Calculated properties

Formula  Symmetry  System  Functional  Remark  Result
β-Si3N4(0001) with 6.0 NH2/nm² and 6.0 NH/nm²  -  band of the bend of NH bonded to Mo and N (mixed with the motion of the slab's own bonds; the lower in wavenumber of 2 such; 2 modes per cell) at the reacting site after the step N-MoF5* + N2H4 → N-MoF4(NHNH2)* + HF (earlier: MoF6 binds at N-H and loses F as HF; one surface proton had also moved), cell covering 1.5 square nanometres  r2SCAN+rVV10  such values missed their lab check in r2SCAN+rVV10; the product may have lower forms; less sure, as it couples to atoms that were held  harmonic wavenumber (intensity-weighted mean) 686 cm-1
ZrSiO4  I41/amd, No. 141  boron on the oxygen site, growth conditions chosen to minimise the dopant's formation energy, chemical potentials of -0.16 eV (B) and -4.3 eV (O) referenced to the elements  r2SCAN with HSE06 band edges  an unsure finite-size correction; not checked against measurements  formation energy with Fermi level at valence band top (charge +5) -11.80 eV; formation energy with Fermi level at valence band top (charge +4) -8.32 eV
MgO  Fm-3m  B on Mg's site next to B on Mg's site, charge +2, Ci symmetry, local vibrational mode: the highest of 8, shared by the defect's B and B  DFT-r2SCAN  its lab check passed, but had no case like this  harmonic wavenumber 1217 cm-1; harmonic wavenumber (¹⁰B in place of ¹¹B at both of the defect's B) 1260 cm-1
protonolysis channel of the gas-phase HfI4 + (CH3)2NNH2 reaction leading to Hf(CH3N(CH3)NH)I3 + HI  -  -  transition-state theory with Eckart tunneling on PW6B95-D3(BJ)//ωB97X-D3(BJ)  the same calculation in ωB97M-V missed its lab check on rates  log10 of the rate constant in cm³ molecule⁻¹ s⁻¹ (100 °C, high-pressure limit) -16.5; log10 of the rate constant in cm³ molecule⁻¹ s⁻¹ (200 °C, high-pressure limit) -16.3; log10 of the rate constant in cm³ molecule⁻¹ s⁻¹ (300 °C, high-pressure limit) -16.1; log10 of the rate constant in cm³ molecule⁻¹ s⁻¹ (400 °C, high-pressure limit) -15.9
lateral N transport along the coincidence interface of the (111) face of Rh with the Si-terminated (111) face of 3C-SiC  -  coincidence-site match of 4:3 surface cells, θ = 30°, SiC strain 0.7%, 0.7%  DFT-r2SCAN  this method missed its lab check; an idealized interface  energy of the substitutional N above the most stable state of N there 1.15 eV; energy of the interstitial N above the most stable state of N there 0.00 eV
fluorinated w-ZnO(10-10) (11.9 F/nm²)  -  ligand transfer F* + HI → I* + HF, which hands I to a top Zn atom (originally bonded to 4 F and 1 O), simulation cell with a 1.34 nm² cross-section parallel to the surface  HSE06-D3(BJ)//r2SCAN+rVV10  r2SCAN+rVV10 missed its lab check on barriers; a more strongly bound state lies off this path; the surface is metastable, as it has a lower form  overall barrier (largest rise from any state to a later one, desorption included) 0.11 eV
decomposition of SiH3Cl* to SiH2Cl* + H* on Ru/Si-terminated RuSi(110) in the CsCl structure type, preloaded with 13.4 O/nm²  -  0.97 nm² of surface per periodic cell  rev-vdW-DF2  this method missed its lab check on clean surfaces' barriers; the surface itself rearranges; the layer rearranges into a lower form than its reference; it may split as it lands; the layer has a lower arrangement that the search missed; counts from the reactant's rearranged layer; may include a further rebuilding of the surface  activation barrier from the adsorbed reactant 1.58 eV
amorphous In-Ga-O with In:Ga = 2:1  -  O atom (neighbours Ga at 1.81 Å (which has 4 O), In at 2.05 Å (6 O), In at 2.08 Å (6 O); 3.52 Å from the defect) at an O vacancy (charge +2; the missing O was bonded to 2 In and 1 Ga; nearest metals Ga at 1.9 Å, In at 2.5 Å, In at 2.8 Å, In at 3.2 Å and In at 3.6 Å), broadening of 1 eV, energy axis shifted so the ZnO peak matches experiment  r2SCAN with a full core hole  such values missed their lab check; a learned potential made the glass; includes a lasting rearrangement of the glass  onset of the O K-edge absorption (where the cross-section reaches 0.25 Mb) 532.45 eV; centroid of the O K-edge absorption (over 528 to 548 eV) 538.96 eV; peak energy of the O K-edge absorption (1st of 2 peaks) 533.9 eV; peak energy of the O K-edge absorption (2nd of 2 peaks) 537.6 eV
F-doped 2H-MoS2 (P63/mmc, 6.25% of S sites substituted, 2.3×10²¹ cm⁻³)  -  bulk layered crystal, periodic neutral dopants, undoped r2SCAN+rVV10 lattice, site symmetry m, no SOC  TASK on r2SCAN+rVV10 geometries  not checked against measurements; another form is close in energy, and other methods may prefer it  magnetic moment per dopant 1 μB; magnetic moment on F 0.04 μB; magnetic moment on F's neighbors 1.01 μB
InGaZnO4 quenched into the amorphous state at 3 K ps⁻¹  -  Ga atom (bonded to 5 O; 2.58 Å from the defect) at an O vacancy (charge 0; the missing O was bonded to 1 In, 1 Ga and 1 Zn; nearest metals Zn at 1.5 Å, In at 1.6 Å, Ga at 2.6 Å, Ga at 3.3 Å and In at 3.7 Å)  LAK on r2SCAN geometries  such values missed their lab check; a learned potential made the glass  quadrupole coupling C_Q of ⁷¹Ga 24.6 MHz
alpha-quartz SiO2  P3221  Ga on Si's site next to Zr on Si's site, charge 0, spin 1/2, about C1 symmetry, nucleus: O with 1 Si at 1.61 Å and 1 Ga at 1.80 Å, 2.46 Å from the atom with the most spin  DFT-HSE06  HSE06, which gave the structure, may spread the hole too far  isotropic ¹⁷O hyperfine coupling a -28.5 MHz; axial ¹⁷O hyperfine coupling b (A∥ = a + 2b) -28.6 MHz; quadrupole coupling eQVzz/h of ¹⁷O -3.70 MHz; field-gradient asymmetry η 0.31; net spin on the atom (in its Voronoi cell) 0.164 electrons; net s spin on the atom (in its PAW sphere) 0.005 electrons
CdTe (F-43m) with Br on 3.12% of the Te sites (4.5×10²⁰ cm⁻³)  -  periodic array of neutral dopants, at the undoped r2SCAN+rVV10 lattice, no spin-orbit coupling  LAK on r2SCAN geometries  not checked against measurements; the sampled k-points may miss some valleys  Fermi level above the conduction band edge (undoped host with as many electrons in jellium) 0.967 eV